* In3AsS3 in Cm, monoclinic: r²SCAN density 4.56 g/cm³, energy above competing phases 26 meV/atom, cohesive energy 3.33 eV/atom
* AgBiS in Pnma, orthorhombic: HSE06 computed least direct gap 0.61 eV, computed band gap with spin-orbit coupling 0.00 eV
* Ca2HfO4 in Pbam, orthorhombic: r2SCAN (on a learned potential's structures, which DFT didn't relax again where its forces were small, with any size correction from that potential's own relaxations) migration barrier for interstitial H along the easiest path 0.446 eV
* Ti6N in P-31c, (11-22) surface: r²SCAN work function 4.05 eV